DFT results

Task: estimate the non-SCC DFTB+LJ (tight binding) result for 1T-MoS2 (space group P-3m1).
Answer: near-Fermi-level density of states (DOS, window half-width ≈ 0.2 eV) 0.393 states/eV per atom and mean Fermi speed 4.782 10⁵ m/s

Task: estimate the GGA-PBE result for WNiAl2 (space group Fm-3m) (on the lattice of NbNiAl2).
Answer: near-Fermi-level density of states (DOS, window half-width ≈ 0.2 eV) 0.878 states/eV per atom, mean Fermi speed 3.468 10⁵ m/s and maximum spin magnetic moment on a single atom 0.028 Bohr magnetons

Q: What does SCAN give for NbP (space group P-6m2) (-2.25% biaxial strain in the (10-10) plane)?
A: The near-Fermi-level density of states (DOS, window half-width ≈ 0.2 eV) is 0.272 states/eV per atom, the mean Fermi speed is 3.510 10⁵ m/s, the total energy per atom referenced to zero strain is 19.18 meV/atom and the mean biaxial stress (tension positive) is -8.475 GPa.

Q: What does PBE+D3(BJ) give for TiSTe (space group P-6m2, #187)?
A: The near-Fermi-level density of states (DOS, window half-width ≈ 0.2 eV) is 0.762 states/eV per atom, the spin polarization P close to the Fermi level is 25.00 % and the maximum spin magnetic moment on a single atom is 0.157 Bohr magnetons.

Task: estimate the r²SCAN result for Pt$_{2}$In (space group P6$_{3}$/mmc, #194) (at a pressure of 20 GPa).
Answer: near-Fermi-level density of states (DOS, window half-width ≈ 0.2 eV) 0.257 states/eV per atom

Task: estimate the WC result for MoNiGe4 (space group R-3m).
Answer: near-Fermi-level density of states (DOS, window half-width ≈ 0.2 eV) 0.459 states/eV per atom

Task: estimate the RPBE result for Sn$_{2}$Pb$_{3}$Ge$_{5}$ (space group I-4m2, #119).
Answer: near-Fermi-level density of states (DOS, window half-width ≈ 0.2 eV) 0.128 states/eV per atom

Task: estimate the optB88-vdW result for ZrSeTe (space group P6$_{3}$mc, #186) (same cell size and shape as MoSeTe).
Answer: near-Fermi-level density of states (DOS, window half-width ≈ 0.2 eV) 0.912 states/eV per atom

Task: estimate the GGA-PBEsol result for Zr$_{3}$CN$_{2}$ (space group P-3m1, #164).
Answer: near-Fermi-level density of states (DOS, window half-width ≈ 0.2 eV) 0.298 states/eV per atom

Q: What does DFT-LDA give for W$_{4}$Ta$_{3}$ (space group C2/m, #12)?
A: The near-Fermi-level density of states (DOS, window half-width ≈ 0.2 eV) is 0.526 states/eV per atom.

Q: What does r²SCAN give for IrIn (space group Pm-3m, #221) ((001) in-plane biaxial strain of +3%, no out-of-plane cell relaxation)?
A: The near-Fermi-level density of states (DOS, window half-width ≈ 0.2 eV) is 0.569 states/eV per atom and the mean Fermi speed is 3.406 10⁵ m/s.

Task: estimate the DFT-LDA result for TaCrN2 (space group P4/mmm).
Answer: near-Fermi-level density of states (DOS, window half-width ≈ 0.2 eV) 0.470 states/eV per atom, spin polarization P close to the Fermi level 3.06 % and maximum spin magnetic moment on a single atom 2.247 Bohr magnetons

Task: estimate the SCAN result for ZrW$_{2}$Mo (space group P2/m, #10) ([001], [010] shear strain component = +4.5%).
Answer: near-Fermi-level density of states (DOS, window half-width ≈ 0.2 eV) 0.777 states/eV per atom and mean Fermi speed 4.894 10⁵ m/s

Q: What does GGA-PBEsol give for RuIr (space group R-3m, #166) ([0001], [1-100] shear strain component = +1.2%)?
A: The near-Fermi-level density of states (DOS, window half-width ≈ 0.2 eV) is 0.892 states/eV per atom, the mean Fermi speed is 7.031 10⁵ m/s, the total energy per atom referenced to zero strain is 1.420 meV/atom and the shear stress τ is 2.751 GPa.

Q: What does GGA-PBEsol give for Ba$_{2}$BiNbO$_{6}$ (space group P4/mmm, #123)?
A: The near-Fermi-level density of states (DOS, window half-width ≈ 0.2 eV) is 0.120 states/eV per atom.

Q: What does DFT-LDA give for La2TiBiO6 (space group P4/mmm) (remark: doubtful)?
A: The near-Fermi-level density of states (DOS, window half-width ≈ 0.2 eV) is 0.542 states/eV per atom.

Q: What does GGA-PBEsol give for alabandite (manganese sulfide) (remark: not the ground state)?
A: The near-Fermi-level density of states (DOS, window half-width ≈ 0.2 eV) is 0.541 states/eV per atom, the mean Fermi speed is 5.547 10⁵ m/s, the spin polarization P close to the Fermi level is -8.64 % and the maximum spin magnetic moment on a single atom is 4.080 Bohr magnetons.
Experimentally, it has an ordered moment of 5 μB (α, for Mn, 4.2 K).

Q: What does LDA (VWN) give for Ti$_{2}$NbCN$_{2}$ (space group P3m1, #156)?
A: The near-Fermi-level density of states (DOS, window half-width ≈ 0.2 eV) is 0.380 states/eV per atom.

Q: What does WC give for HfTaNb2Si4 (space group Pmmm)?
A: The near-Fermi-level density of states (DOS, window half-width ≈ 0.2 eV) is 0.452 states/eV per atom.

Task: estimate the r²SCAN result for L11 CuPt (space group R-3m, #166) (same cell size and shape as RhPt).
Answer: near-Fermi-level density of states (DOS, window half-width ≈ 0.2 eV) 0.401 states/eV per atom and mean Fermi speed 7.989 10⁵ m/s

Task: estimate the GGA-PBEsol result for MoRu$_{2}$Al (space group Fm-3m, #225) (same cell size and shape as NbRu$_{2}$Al).
Answer: near-Fermi-level density of states (DOS, window half-width ≈ 0.2 eV) 1.018 states/eV per atom and mean Fermi speed 2.292 10⁵ m/s

Q: What does GGA-PBEsol give for HfMoTe$_{4}$ (space group P-6m2, #187) (same cell size and shape as TiMoTe$_{4}$)?
A: The near-Fermi-level density of states (DOS, window half-width ≈ 0.2 eV) is 0.331 states/eV per atom.

Q: What does GGA-PBE give for NbMoN2 (space group P3m1) (at 8 GPa)?
A: The near-Fermi-level density of states (DOS, window half-width ≈ 0.2 eV) is 0.622 states/eV per atom.

Q: What does DFT-LDA give for CdCo$_{2}$SiO$_{6}$ (space group P-3m1, #164)?
A: The near-Fermi-level density of states (DOS, window half-width ≈ 0.2 eV) is 0.526 states/eV per atom.